First-principles data

HgCd2S2Te in Imm2, no. 44, +3% biaxial strain in (010), no Poisson relaxation by B1WC → calculated E_gap 0.80 eV
Ca5SrSb3At3 in Cm, no. 8, external pressure of 6 GPa by DFT-r2SCAN → atomic volume 31.5 A^3/atom